Computed values

dimerized Si(100) (2×1) with a monolayer of Cl, one on each dimer atom, C atom (in C6H10; bonded to 3 H and C; one of 2 alike) of reacted 3-hexyne (turned into C6H10Cl (with Cl from the slab, on Si)), 0.85 nm⁻² coverage; r2SCAN+rVV10 (remark: other products may be lower); bonded C–H distance 1.09 Å; interatomic distance between bonded C atoms 1.53 Å; height along the surface normal, measured from the adsorbate-free slab's topmost heavy atom 2.0 Å
(101)-oriented α-cristobalite SiO$_2$ with a single-silanol surface concentration of 4.9 × 10¹⁴ cm⁻², C atom (bonded to H, 2 C and Sc; C-C 1.42 to 1.43 Å, C-Sc 2.43 Å) of intact adsorbed ScCp3, 0.61 nm⁻² coverage; r2SCAN+rVV10 (remark: partly dissociated, with a bond stretched by over 18%); bonded C–H distance 1.08 Å; height along the surface normal, measured from the adsorbate-free slab's topmost heavy atom 1.3 Å
adsorbate-free Rh (111) facet, C atom (bonded to 3 H and Al) of intact adsorbed AlMe2(OiPr), 1.01 nm⁻² coverage; r2SCAN+rVV10 (remark: partly dissociated, with a bond stretched by over 18%; at best metastable, as a reacted form is lower); bonded C–H distance 1.09 Å; bonded C–Al distance 1.95 Å; height along the surface normal, measured from the adsorbate-free slab's topmost heavy atom 3.7 Å
gaseous triethoxyborane (B(OEt)3), C atom (bonded to 2 H, O and C; one of 3 alike), isolated molecular species; r2SCAN+rVV10; bonded C–H distance 1.09 Å; bonded C–O distance 1.43 Å; interatomic distance between bonded C atoms 1.51 Å
alpha-aluminum oxide [#167], H–C complex ($\mathrm{H_{i}}$–$\mathrm{C_{O}}$), q = +1, point group C1; DFT-r2SCAN; C-H bond distance at the defect site 1.076 Å; total magnetic moment (spin contribution) 0 Bohr magnetons
Ru(0001)-(2×2) with 0.25 ML of O in hcp sites, C atom (bonded to 3 H and N; one of 2 alike) of intact adsorbed 1,3-dimethylimidazol-2-ylidene, 0.99 nm⁻² coverage; r2SCAN+rVV10 (remark: a bond of the surface opens); bonded C–H distance 1.09 Å; bonded C–N distance 1.47 Å; height along the surface normal, measured from the adsorbate-free slab's topmost heavy atom 1.9 Å
CoSi$_2$(111) (bare, Si-Co-Si termination), C atom (bonded to 3 H and C) of intact adsorbed EtSH, 0.91 nm⁻² coverage; r2SCAN+rVV10; bonded C–H distance 1.09 Å; interatomic distance between bonded C atoms 1.51 Å; height along the surface normal, measured from the adsorbate-free slab's topmost heavy atom 4.2 Å
adsorbate-free Mo (110) facet, C atom (in C2H6N; bonded to 3 H and N; one of 2 alike) of the adsorbed product of the step SiMe3(NMe2) → SiMe3* + NMe2*, 0.89 nm⁻² coverage; r2SCAN+rVV10 (remark: the product may have lower forms); bonded C–H distance 1.10 Å; bonded C–N distance 1.47 Å; height along the surface normal, measured from the adsorbate-free slab's topmost heavy atom 2.7 Å
hydroxylated monoclinic HfO$_2$($\bar{1}$11) surface (2.3 terminal OH/nm², 2.3 bridging OH/nm²), C atom (bonded to 2 H and 2 C) of intact adsorbed Si(nPr)(OMe)3, 0.76 nm⁻² coverage; r2SCAN+rVV10; bonded C–H distance 1.09 Å; smallest bond length d(C–C) 1.52 Å; d$_{max}$(C–C) 1.53 Å; height along the surface normal, measured from the adsorbate-free slab's topmost heavy atom 1.5 Å
pristine NiSi(010) in the Pnma setting with b as the smallest lattice parameter, C atom (in CH3; bonded to 3 H, and to Si of the surface; one of 2 alike) of reacted InMe3 (split into CH3In (on Ni and Si) and 2 × CH3 (on Si)), 0.89 nm⁻² coverage; r2SCAN+rVV10 (remark: the thin slab distorts; the surface is metastable, as it has a lower form; other products may be lower); bonded C–H distance 1.09 Å; carbon–silicon bond distance to the surface 1.89 Å; height along the surface normal, measured from the adsorbate-free slab's topmost heavy atom 1.9 Å
(0001) face of wurtzite-structure ZnO after hydroxylation, carrying 5.6 OH bridges per nm², C atom (in C2H6GaO; bonded to 3 H and C) of the adsorbed product of the step O-GaEt2* + H2O → O-GaEt(OH)* + C2H6 (earlier: GaEt3 binds at O-H and loses Et as C2H6), 0.92 nm⁻² coverage; r2SCAN+rVV10 (remark: the slab has an unscreened polarization field; the product may have lower forms); bonded C–H distance 1.09 Å; interatomic distance between bonded C atoms 1.53 Å; height along the surface normal, measured from the adsorbate-free slab's topmost heavy atom 3.8 Å
a-InGaZnO$_4$ (6.9 OH/nm²), C atom (bonded to 3 H and N; one of 8 alike) of intact adsorbed Hf(NMe2)4, 0.86 nm⁻² coverage; r2SCAN+rVV10 (remark: one small patch, and a learned potential made the glass; the surface is metastable, as it has a lower form); bonded C–H distance 1.10 Å; bonded C–N distance 1.45 Å; height along the surface normal, measured from the adsorbate-free slab's topmost heavy atom 3.8 Å